| Formula | Symmetry | Case | Theory | Remark | Result |
|---|---|---|---|---|---|
| MoSeTe | C2/m | - | DFT (LDA) | doubtful: it includes the strain energy of another functional's geometry | total energy with respect to the P1 structure -54.14 meV per atom |
| Br6HfV | P-31m | up-up-down spin configuration | DFT (LDA) | - | net spin moment 0.12 μ_B/atom |